Simulation summary

Ni4ZrMg (space group F-43m) by EAM (force field) -> longitudinal speed of sound in a polycrystal 5.628 km/s, transverse speed of sound in a polycrystal 2.875 km/s, elastic Debye temperature 398.9 K
Cu3Sn4 (space group C2/m), +3.38% shear strain between [100] and [010] by HSE -> density of states within about 0.2 eV of the Fermi level 0.312 states/eV per atom, energy relative to the unstrained cell 1.958 meV/atom, shear stress 0.952 GPa
Ag2AuCoO4 (space group Pm), on the lattice of Na2AuCoO4 by GGA-PBEsol -> magnetic moment 0.00 μB/atom
Hf2TiSeS5 (space group P1) by r²SCAN+D3(BJ) -> density 5.453 g/cm³, mean distance to the nearest neighbour 2.477 Å, lattice constant a 6.198 Å, lattice constant b 6.199 Å, lattice constant c 6.884 Å, mean distance from Se to its 3 nearest neighbours 2.629 Å
Li2TlAsO4 (space group I-42m) by GGA-PBEsol -> calculated smallest direct gap 2.804 eV
Ru2Si (space group Fm-3m), external pressure of 8 GPa by GGA-PBEsol -> lattice constant a 5.510 Å, density 9.140 g/cm³, mean distance to the nearest neighbour 2.386 Å, shortest distance from Si to its first shell of neighbours 2.386 Å, longest distance from Si to its first shell of neighbours 2.386 Å, change in volume -3.084 % [lab value: Ru2Si (Pnma) at ambient pressure: density = 9.749 g/cm³ (X-ray)]
MgSi2 (space group R-3m) by MS1 -> volume 19.2 Å³/atom
Al2AuPt2Ru (space group P-4m2), constrained to the RuPt2CuAl2 lattice by r²SCAN -> density of states within about 0.2 eV of the Fermi level 0.549 states/eV per atom, Drude plasma energy (mean over directions) 3.362 eV, Drude plasma energy (in the basal plane) 3.844 eV, Drude plasma energy (along c) 2.090 eV, resistivity times mean free path, ρλ (mean over directions) 19.59 10⁻¹⁶ Ω m², resistivity times mean free path, ρλ (in the basal plane) 15.14 10⁻¹⁶ Ω m²
AlPd2Ta (space group P4/mmm), ε_biax = +2% in the (001) plane, all other strains zero by HSE -> lowest optical phonon at the zone centre (negative if imaginary) 106.7 cm⁻¹
GaAl2Au3Se6 (space group C2/m) by rMS-RPBEl (remark: doubtful: the cells may differ in a second way, such as a distortion that only some of them made, so their differences needn't come from the stated change) -> energy of mixing from AuAlSe2 and AuGaSe2 in the R-3m structure 1.282 meV/atom
In2Al3N2Sb3 (space group R3m) by r²SCAN -> density of states within about 0.2 eV of the Fermi level 0.199 states/eV per atom
Ga7P2As3Sb2 (space group R3m) by PET-OMAD-S+D3(BJ) (machine-learned potential) -> volume 22.7 Å³/atom